Task: estimate the DFT-r2SCAN result for an O atom (bonded to 3 Ga; 3.64 Å from the defect) at interstitial H (charge -1; as a hydroxyl; nearest metals Ga at 2.3 Å, In at 2.8 Å, In at 2.9 Å, In at 3.2 Å and In at 3.3 Å) in amorphous InGaZnO4 (remark: such values missed their lab check; a learned potential made the glass; it may ionize in a larger cell; metals trap two of the electrons, and in HSE06 such forms are almost never as stable as charge +1).
Answer: ¹⁷O C_Q 3.87 MHz and quadrupole asymmetry parameter η 0.27